DFT results

ordered CdS<sub>0.8</sub>Se<sub>0.2</sub> (R3m), (0001)-plane biaxial strain: -0.5% | DFT-PBEsol | harmonic average of the effective mass of holes over crystal directions: 0.293 mₑ | strain energy: 0.522 meV/atom | avg. in-plane stress (+ = tension): -0.484 GPa
LiAg<sub>2</sub>SbCl<sub>6</sub> (R3) | SCAN (remark: doubtful) | harmonic average of the effective mass of holes over crystal directions: 2.304 mₑ
Li3La3Pd2PtSi3 (Imm2) | AM05 (remark: doubtful: the gap is so narrow that the bands may be inverted) | harmonic average of the effective mass of holes over crystal directions: 0.397 mₑ
La<sub>2</sub>ScGaO<sub>6</sub> (C2/m) | r2SCAN+rVV10 | harmonic average of the effective mass of holes over crystal directions: 1.241 mₑ